1. cubic InN (#216), Mn-on-In substitution (Mn_In), chemical potential limit: equilibrium with host decomposition phases: r2SCAN with HSE06 band edges (remark: further charges may be stable) E_form (EF at midgap) 0.03 eV